Q: What does r2SCAN + SOC give for NaZnP (#129) (remark: The undoped crystal's own electrons and holes change the coefficient by 10 μV/K or more up to 10¹⁸ per cm³ at 900 K, and the second set's often at heavier doping and lower temperature too. Those values hang on the gap, and on giving electrons and holes the same relaxation time. r2SCAN usually makes a gap too narrow. HSE06 gives these bands a gap of 1.75 eV)?
A: The intrinsic a-axis thermopower at 600 K is -280 uV/K, the intrinsic a-axis thermopower at 900 K is -164 uV/K, the thermopower S (undoped, c direction, 600 K) is 362 uV/K and the thermopower S (undoped, c direction, 900 K) is 224 uV/K.